First-principles data

oxygen vacancy near the a-La<sub>2</sub>O<sub>3</sub>/a-HfO<sub>2</sub> interface (a-La<sub>2</sub>O<sub>3</sub> side, 1.5 Å from interface 2, local coordination 1 Hf + 2 La) was studied in HSE06 (remark: one site in one model; the glass itself may hold the carrier; a lower structure may be missing; this method missed its lab check; includes rebonding), where its Franck–Condon (vertical) transition level from charge +1 to +2, above E<sub>v</sub> of a-La<sub>2</sub>O<sub>3</sub> equals 2.35 eV, its E(q = +2, geometry of q = +1) − E(q = +2, relaxed geometry) equals 1.43 eV and its mass-weighted displacement ΔQ between charge states +2 and +1 equals 8.9 amu^½ Å.